First-principles data

## monoclinic AgAuF₈ (C2/m)
GGA-PBE results
net magnetization: 0.0 μ_B/atom

## cubic Li₂AgBi (F4̄3m)
r²SCAN results
net magnetization: 0.0 μ_B/atom

## orthorhombic Pa₂SiO₇ (I222)
r²SCAN results
net magnetization: 0.0 μ_B/atom

## rhombohedral tin triphosphide (R3̄m)
r²SCAN results
net magnetization: 0.0 μ_B/atom

## LaErSeS2 (Pnma)
GGA-PBE results
remark: 4f moments left out
net magnetization: 0.0 μ_B/atom

## K2IrH5 (Fmm2)
r²SCAN results
net magnetization: 0.0 μ_B/atom

## tetragonal Tb₂AgTl (P4/mmm)
r²SCAN results
remark: 4f moments left out
net magnetization: 0.0 μ_B/atom

## BaSr2V2O8 (R-3m)
GGA-PBE results
net magnetization: 0.0 μ_B/atom

## Li2ZnHfO4 (I-4)
HSE results
net magnetization: 0.0 μ_B/atom

## Ti2Pt6Al7 (R-3)
r²SCAN results
net magnetization: 0.0 μ_B/atom

## rhombohedral RbSc(SO₄)₂ (R3̄)
r²SCAN results
net magnetization: 0.0 μ_B/atom

## monoclinic LaPdGe (C2/m)
r²SCAN results
net magnetization: 0.0 μ_B/atom